First-principles data

crystal & symmetry & system & method & result \\
\hline
CuAu-type IrNb & - & - & DFT (PBEsol) & density of states within about 0.2 eV of the Fermi level 0.806 states/eV per atom; mean Fermi velocity 6.225 10⁵ m/s \\
AuCa$_2$Pd & Fm-3m, #225 & (110)-plane biaxial strain: +0.5% & r2SCAN meta-GGA & density of states within about 0.2 eV of the Fermi level 0.460 states/eV per atom; mean Fermi velocity 7.028 10⁵ m/s; energy relative to the unstrained cell 0.350 meV/atom; mean in-plane stress, positive in tension 0.463 GPa \\
AgCu$_2$AsTe$_4$ & I$\bar{4}$2m, No. 121 & (001)-plane biaxial strain: +1.6%, cell clamped out of plane & r2SCAN+D3(BJ) & density of states within about 0.2 eV of the Fermi level 0.212 states/eV per atom; energy relative to the unstrained cell 5.176 meV/atom; mean in-plane stress, positive in tension 1.791 GPa \\
CuLaSn$_3$ & I4mm, #107 & - & DFT (PBEsol) & density of states within about 0.2 eV of the Fermi level 0.467 states/eV per atom; Drude plasma energy (mean over directions) 5.140 eV; Drude plasma energy (in the basal plane) 5.974 eV; Drude plasma energy (along c) 2.806 eV; resistivity times mean free path, ρλ (mean over directions) 14.94 10⁻¹⁶ Ω m²; resistivity times mean free path, ρλ (in the basal plane) 11.49 10⁻¹⁶ Ω m² \\
CGe$_4$Sn & I-4m2, #119 & - & WC & density of states within about 0.2 eV of the Fermi level 0.254 states/eV per atom \\
Ge$_2$LaMnPd & I-4m2, #119 & (110) in-plane biaxial strain of +2%, no out-of-plane cell relaxation & GAM & density of states within about 0.2 eV of the Fermi level 0.474 states/eV per atom; spin polarisation near the Fermi level -16.98 %; largest spin moment on one atom 3.990 μB; energy relative to the unstrained cell 6.841 meV/atom; mean in-plane stress, positive in tension 3.310 GPa \\
PdPtZr$_2$ & Cmmm, #65 & - & SCAN & density of states within about 0.2 eV of the Fermi level 1.010 states/eV per atom; mean Fermi velocity 4.443 10⁵ m/s \\
N$_2$NbZr & Pmma, #51 & - & HSE06 hybrid DFT & density of states within about 0.2 eV of the Fermi level 0.310 states/eV per atom \\
MAX-phase CGaMo$_2$ & - & - & DFT-LDA & density of states within about 0.2 eV of the Fermi level 0.543 states/eV per atom \\
Hf3TaN3 & R3m & - & r2SCAN+D3(BJ)-ATM & density of states within about 0.2 eV of the Fermi level 0.387 states/eV per atom \\
AgCo$_2$Hf & P4/mmm, #123 & - & BLYP & density of states within about 0.2 eV of the Fermi level 0.860 states/eV per atom; mean Fermi velocity 1.896 10⁵ m/s; spin polarisation near the Fermi level -87.48 %; largest spin moment on one atom 0.533 μB \\
In2GaAs2Sb & P3m1 & -0.8% uniaxial strain along [0001] & DFT-LDA & density of states within about 0.2 eV of the Fermi level 0.066 states/eV per atom \\
Cl$_6$CuSn & R-3, #148 & - & r2SCAN meta-GGA & density of states within about 0.2 eV of the Fermi level 0.611 states/eV per atom; spin polarisation near the Fermi level -100 %; largest spin moment on one atom 0.552 μB \\
As$_2$EuIO$_4$ & P4/mmm, #123 & - & DFT (PBEsol) & density of states within about 0.2 eV of the Fermi level 0.736 states/eV per atom; spin polarisation near the Fermi level 86.84 %; largest spin moment on one atom 6.136 μB \\
AgInSe$_2$ & R3m, #160 & - & DFT (PBEsol) & density of states within about 0.2 eV of the Fermi level 0.181 states/eV per atom; mean Fermi velocity 2.844 10⁵ m/s; energy relative to the I-42d structure 65.30 meV/atom \\
B19 PtTi & - & [100]–[010] shear strain: +2.25% & r2SCAN meta-GGA & density of states within about 0.2 eV of the Fermi level 0.867 states/eV per atom; mean Fermi velocity 3.670 10⁵ m/s; energy relative to the unstrained cell 1.774 meV/atom; shear stress 1.612 GPa \\